Crystal, Method, Remark, Result
P4/nmm ZrS(001) on P63/mmc GaS(0001), r2SCAN+rVV10, this method failed a lab check: work of separation, interface separation energy 0.326 J m⁻²
MoO3(100) deposited on AuI(001), r2SCAN+rVV10, -, interface separation energy 0.216 J m⁻²; shortest nearest-neighbor distance across the interface 3.07 Å; interfacial dipole 1.83 eV
"Pt(110) deposited on RbHgF3(110), coincidence cell 2", r2SCAN+rVV10, this method failed a lab check: work of separation, interface separation energy 1.34 J m⁻²
NbGa3(001) deposited on PtO2(100), r2SCAN+rVV10, this method failed a lab check: work of separation, interface separation energy 3.92 J m⁻²
Mo(110) on a Ta-terminated Ta2N(10−11) (ε-Fe2N structure) substrate, r2SCAN+rVV10, -, work of interfacial separation per unit area 4.85 J m⁻²; metal–substrate work of adhesion Wa (not exceeding 2σ_metal) 4.85 J m⁻²; Young's contact angle 64.0 °; interface distance d_int 1.86 Å
"Ag(111) deposited on ScTaO4(110), coincidence cell 2", r2SCAN+rVV10, this method failed a lab check: work of separation, interface separation energy 0.590 J m⁻²
Mo(110) on Ti-ended Ti3AlC2(0001) (312 MAX structure), r2SCAN+rVV10, -, work of interfacial separation per unit area 4.87 J m⁻²; metal–substrate work of adhesion Wa (not exceeding 2σ_metal) 4.87 J m⁻²; Young's contact angle 63.6 °; interface distance d_int 2.46 Å
PrBr3(11-20) deposited on BAsO4(100), r2SCAN+rVV10, -, interface separation energy 0.215 J m⁻²; shortest nearest-neighbor distance across the interface 2.84 Å; interfacial dipole 0.168 eV